Simulation summary

CdBe3Te4 (space group No. 31) | r2SCAN+rVV10 | density: 5.39 g/cm³ | energy above competing phases: 30 meV/atom | cohesive energy: 3.32 eV/atom
MnNb35N18 (space group No. 1) | r2SCAN meta-GGA | density: 8.14 g/cm³ | energy above competing phases: 26 meV/atom | cohesive energy: 6.84 eV/atom | states at Fermi level: 0.40 per eV per atom